Computed values

gaseous SF3Cl, name: chlorotrifluorosulfur | ωB97X-D3(BJ) | maximum F–S–F valence angle: 173 °